Simulation summary

When a neutral vacant Ag site (Vac_Ag) in Ca2RuAgO6 (calcium ruthenium silver oxide) (R3) (periodic cell with 40 atoms) is calculated with vdW-DF-cx, the total spin moment per cell is 3 μ_B and the highest spin magnetic moment among all atomic sites is 0.607 μ_B.
When Sn substituting for P (site 1 of 8) in Ga5Al3P8 (Pm) (1 in 16) is calculated with TASK (remark: doubtful: the moment doesn't fit the electron count, so bands are partly filled on this k-mesh), the total spin moment per cell is 0.578 μ_B and the highest spin magnetic moment among all atomic sites is 0.181 μ_B.
We ran LDA on a Pb atom occupying an Al lattice site (Pb_Al) (site 1 of 2) in InGa5Al2As8 (indium gallium aluminum arsenide) (R3m) (1 out of 6) (remark: doubtful) and found that its total spin moment per cell is 0.369 μ_B and its highest spin magnetic moment among all atomic sites is 0.078 μ_B.
We ran PBEsol on a neutral vacant Na site (Vac_Na) in RbKNaSb (rubidium potassium sodium antimonide) (F-43m) (periodic cell with 32 atoms) (remark: doubtful: the moment doesn't fit the electron count, so bands are partly filled on this k-mesh) and found that its total spin moment per cell is 0.781 μ_B and its highest spin magnetic moment among all atomic sites is 0.045 μ_B.
We ran r2SCAN on a neutral H vacancy in KPO2H2 (C2/c) (24-atom cell) and found that its total spin moment per cell is 1 μ_B.
When an As atom occupying a C lattice site (As_C) in Y2CBr2 (R-3m) (1 out of 7) is calculated with mTASK (remark: doubtful), the total spin moment per cell is 0.333 μ_B and the highest spin magnetic moment among all atomic sites is 0.032 μ_B.
When an Al atom occupying a Cr lattice site (Al_Cr) in 2H-CrS2 (1 out of 8) is calculated with r²SCAN+rVV10 (remark: doubtful: it relaxed to a cell whose proportions differ from the given one's by over 8%), the total spin moment per cell is 13.44 μ_B and the highest spin magnetic moment among all atomic sites is 2.308 μ_B.
We ran TASK on a neutral vacant Ga site (Vac_Ga) in CsGaH4 (cesium gallium hydride) (Pnma) (periodic cell with 48 atoms) and found that its total spin moment per cell is 1 μ_B and its highest spin magnetic moment among all atomic sites is 0.015 μ_B.
When a Ge atom occupying a N lattice site (Ge_N) (5-fold site) in Rb2N3I (P4/mbm) (1 out of 12) is calculated with PBEsol, the total spin moment per cell is 1 μ_B and the highest spin magnetic moment among all atomic sites is 0.131 μ_B.
We ran PBEsol+U+SOC on a neutral Mn vacancy in Ba2UMnO6 (Fm-3m) (40-atom cell) (remark: doubtful: the moment doesn't fit the electron count, so bands are partly filled on this k-mesh) and found that its total spin moment per cell is 12.8 μ_B, its highest spin magnetic moment among all atomic sites is 3.987 μ_B and its maximum absolute local orbital moment is 1.239 μ_B.
We ran r2SCAN on a neutral F vacancy (site 1 of 2) in PbGe2F6 (C2/m) (36-atom cell) and found that its total spin moment per cell is 1 μ_B and its highest spin magnetic moment among all atomic sites is 0.083 μ_B.
We ran PBEsol on neutral At on the P site (At_P) in Sr2PAt (R-3m) (periodic cell with 28 atoms) and found that its total spin moment per cell is 0.002 μ_B and its highest spin magnetic moment among all atomic sites is 0.000 μ_B.
When a neutral vacant Zn site (Vac_Zn) in ZnCrPO5 (P-1) (periodic cell with 32 atoms) is calculated with r2SCAN, the total spin moment per cell is 0.000 μ_B and the highest spin magnetic moment among all atomic sites is 2.427 μ_B.
We ran EV93 on a Ge atom occupying an O lattice site (Ge_O) in wakefieldite (YVO4) (1 out of 24) and found that its total spin moment per cell is 1.999 μ_B and its highest spin magnetic moment among all atomic sites is 0.861 μ_B.
When Cl substituting for Se in RuAsSe (P21/c) (1 in 12) is calculated with r2SCAN, the total spin moment per cell is 1 μ_B and the highest spin magnetic moment among all atomic sites is 0.360 μ_B.
We ran HLE17 on a Pd atom occupying a Mg lattice site (Pd_Mg) in MgAl2O4 (magnesium aluminum oxide) (I41/amd) (1 out of 4) and found that its total spin moment per cell is 1.998 μ_B and its highest spin magnetic moment among all atomic sites is 1.231 μ_B.
When a neutral Li interstitial in Na2Te3Mo3O16 (C2) (24-atom cell) is calculated with r²SCAN-L, the total spin moment per cell is 1 μ_B and the highest spin magnetic moment among all atomic sites is 0.502 μ_B.
We ran mTASK on Te substituting for V in ZnV2O6 (C2) (1 in 8) and found that its total spin moment per cell is 1 μ_B and its highest spin magnetic moment among all atomic sites is 0.179 μ_B.
When a neutral Co vacancy in CoCu6Al (P4/mmm) (32-atom cell) is calculated with HSE06 (remark: doubtful), the total spin moment per cell is 1.897 μ_B.
When a W atom occupying an In lattice site (W_In) in zinc blende InSb (F-43m) (1 out of 16) is calculated with TASK (remark: doubtful: the moment doesn't fit the electron count, so bands are partly filled on this k-mesh), the total spin moment per cell is 1.25 μ_B and the highest spin magnetic moment among all atomic sites is 1.039 μ_B.
When a Pd atom occupying a Sc lattice site (Pd_Sc) in thortveitite-type Sc2Si2O7 (with 25% palladium) is calculated with PBEsol+SOC, the total spin moment per cell is 0.997 μ_B, the highest spin magnetic moment among all atomic sites is 0.598 μ_B and the maximum absolute local orbital moment is 0.146 μ_B.
We ran r²SCAN+rVV10 on Fe substituting for Ge (6-fold site) in titanite-type CaGe2O5 (C2/c) (1 in 8) and found that its total spin moment per cell is 4 μ_B and its highest spin magnetic moment among all atomic sites is 3.171 μ_B.
We ran r2SCAN on a neutral Na vacancy (site 1 of 2) in Na2PbCdCl6 (R3) (30-atom cell) and found that its total spin moment per cell is 0.986 μ_B and its highest spin magnetic moment among all atomic sites is 0.159 μ_B.
When a Mn atom occupying a Cu lattice site (Mn_Cu) (site 1 of 2) in kesterite Cu2ZnGeS4 (I-4) (1 out of 8) is calculated with r2SCAN (remark: doubtful: the moment doesn't fit the electron count, so bands are partly filled on this k-mesh), the total spin moment per cell is 4.371 μ_B and the highest spin magnetic moment among all atomic sites is 4.176 μ_B.
When a Cl atom occupying a S lattice site (Cl_S) in Al2SSe2 (I41md) (1 out of 6) is calculated with LDA (remark: doubtful), the total spin moment per cell is 0.000 μ_B and the highest spin magnetic moment among all atomic sites is 0.000 μ_B.
When a Ti atom occupying a Ge lattice site (Ti_Ge) in GeAs2Te4 (R-3m) (1 out of 4) is calculated with rVV10 (remark: doubtful: the moment doesn't fit the electron count, so bands are partly filled on this k-mesh), the total spin moment per cell is 1 μ_B and the highest spin magnetic moment among all atomic sites is 0.821 μ_B.
We ran r²SCAN+rVV10 on a N atom occupying an O lattice site (N_O) (site 1 of 3) in ScAg3As2O8 (C2/m) (1 out of 16) and found that its total spin moment per cell is 1 μ_B and its highest spin magnetic moment among all atomic sites is 0.626 μ_B.
When an Y atom occupying a Sr lattice site (Y_Sr) (9-fold site) in Sr2CuFeO3S (P4/nmm) (with 12.5% yttrium) is calculated with HSE06, the total spin moment per cell is 19 μ_B and the highest spin magnetic moment among all atomic sites is 4.047 μ_B.
We ran PBEsol on an In atom occupying a Zn lattice site (In_Zn) (site 2 of 2) in MgCdZnSe3 (magnesium cadmium zinc selenide) (P3m1) (1 out of 6) (remark: doubtful) and found that its total spin moment per cell is 0.107 μ_B and its highest spin magnetic moment among all atomic sites is 0.022 μ_B.
We ran mBEEF on a Nb atom occupying a Sc lattice site (Nb_Sc) (13-fold site) in Sc-Co-Au compound Sc3CoAu2 (P4/mmm) (1 out of 12) (remark: doubtful) and found that its total spin moment per cell is 2.902 μ_B.
When an O atom occupying a F lattice site (O_F) in KBrF4 (I4/mcm) (1 out of 16) is calculated with SCAN+rVV10, the total spin moment per cell is 1 μ_B and the highest spin magnetic moment among all atomic sites is 0.440 μ_B.
When a neutral Sc vacancy (site 2 of 2) in La3ScO6 (R-3) (40-atom cell) is calculated with r2SCAN, the total spin moment per cell is 3 μ_B and the highest spin magnetic moment among all atomic sites is 0.155 μ_B.